{"compound": "strontium tantalum molybdenum oxide Sr2TaMoO6", "space_group": "I4/m, #87", "method": "r2SCAN+U", "density [g/cm³]": 6.93}
{"compound": "RbNaSb2O6", "space_group": "P-31m", "method": "r2SCAN+rVV10", "density [g/cm³]": 4.55, "energy above competing phases [meV/atom]": 53, "cohesive energy [eV/atom]": 4.24}